Simulation summary

According to dielectric-dependent r²SCAN hybrid on r²SCAN geometries, Fe on Si's site at the 90° Shockley partial in Si (Fd-3m) (Burgers vector 1/6⟨112⟩, line along ⟨110⟩, glide plane (111), core structure: glide set, with the double-period reconstruction, one defect per 15.4 Å of line) (remark: the same calculation in r2SCAN missed its lab check) has a dislocation binding energy of the defect with charge -1, positive if attractive of 0.92 eV.